Simulation summary

Zn2CdHgS4 (P-42m) was studied in HSE06, where its max. Γ phonon freq. (computed cell) equals 304.3 cm^-1 and its alloy formation enthalpy from the P-43m parent compounds Cd3HgS4 and Zn3HgS4 equals 5.983 meV/atom.

Within HISS, InGa6P7 (R3m) (at 4 GPa) is found to have a calculated bandgap of 2.11 eV.

Within PET-OMAD-S (machine-learned potential), AuH2K (Immm) is found to have a heat of formation of -0.13 eV per atom.

Al3In2P4Sb (Cm) was studied in PBEsol, where its bulk modulus B_0 equals 71 GPa.

Within r2SCAN, CsMg4Sb3 (P4/mmm) is found to have a static dielectric constant κ of 12.9.

Within HSE06, chalcopyrite cadmium germanium arsenide (under uniaxial strain of +3% in the [110] direction) is found to have a mean atomic volume of 25.6 Å³/atom.

In4NP3 (P3m1) was studied in GFN1-xTB (tight binding), where its mean atomic volume equals 24.4 Å³/atom.

Within PBEsol, Ag4SbSn (P4/mmm) (remark: without LO-TO splitting) is found to have a highest optical phonon frequency at Γ of 147 cm^-1.

Within PBEsol, AgSnI3 (P1) is found to have a calculated bandgap of 1.20 eV.

Cl6Cs2IrNa (Fm-3m) (under uniaxial strain of +0.8% in the [110] direction) was studied in r2SCAN+D3(BJ) (remark: without LO-TO splitting), where its highest optical phonon frequency at Γ equals 333 cm^-1.

La2O6SnSr (R3) was studied in HSEsol+SOC, where its calculated bandgap equals 5.15 eV.

L12 PdCu3 (Pm-3m) (at 3 GPa) was studied in rSCAN, where its D(E) averaged from about 0.2 eV below to about 0.2 eV above E_F equals 0.360 states/eV per atom and its mean Fermi speed equals 7.356 10⁵ m/s.